Calculated properties

Crystal, System, Functional, Remark, "In-plane stress along the cell's 6.96 Å edge (of the equally strained bulk crystal, positive if tensile) [GPa]", "In-plane stress perpendicular to the cell's 6.96 Å edge (of the equally strained bulk crystal, positive if tensile) [GPa]", In-plane shear stress magnitude along the cell's 6.96 Å edge (of the equally strained bulk crystal) [GPa]
"slab model of the orthorhombic Pca21 ZrO2 (111) surface (free-standing, 5 cation layers)", "biaxially strained by -3%, bare surfaces, polar axis [001], surface polarity assigned as cut", r2SCAN+rVV10, not checked against measurements, -12.32, -14.20, 1.09